Simulation summary

Compound  Space group  System  observed  Method  Remark  top zone-centre optical mode [cm-1]
rutile GeO2  P42/mnm  -3.6% biaxial strain in the (001) plane, other dimensions held  unstrained GeO2 (rutile, P42/mnm): highest zone-centre phonon 870 cm⁻¹ (B2g Raman)  rigid-ion Morse (force field)  without LO-TO splitting  1091
NaAu₂  Fd3̄m  -  -  PET-OMAD-S (machine-learned potential)  without LO-TO splitting  205